Task: estimate the r²SCAN result for NiTe₂Br (space group R-3m).
Answer: formation energy -0.3 eV per atom

Q: What does r²SCAN give for Ba2Pd6AuB (space group R-3m)?
A: The electrons per atom (filled shells, B 2p) is 2.3 and the band centre from the Fermi level (filled shells, B 2p) is -4.67 eV.

Q: What does r2SCAN+rVV10 give for K₂Ag₂CaCl₆ (space group C2/m)?
A: The volume is 28 Å³ per atom.

Q: What does r²SCAN give for BaSr2Zn9 (space group R-3m)?
A: The nearest neighbours (Zn–Zn) is 2.67 Å, the nearest neighbours (Sr–Zn) is 3.30 Å and the nearest neighbours (Ba–Zn) is 3.32 Å.

Q: What does r2SCAN+U give for ZnMnF₄ (space group Cc)?
A: The formation energy is -2.7 eV per atom.

Q: What does r²SCAN give for Rb₃AgCd₂F₉ (space group P-3m1)?
A: The mean Bader charge (Rb) is 0.91 e, the mean Bader charge (Ag) is 1.22 e, the mean Bader charge (Cd) is 1.50 e and the mean Bader charge (F) is -0.77 e.

Task: estimate the r²SCAN result for CaMgAu₂Al (space group I-4m2).
Answer: interband ε2 (3 eV) 4.8 and interband ε2 (5 eV) 4.9

Task: estimate the r²SCAN result for NiGaAl (space group Pnma).
Answer: wavelength (dip in reflectance) 450 nm and reflectance (dip in reflectance) 41 %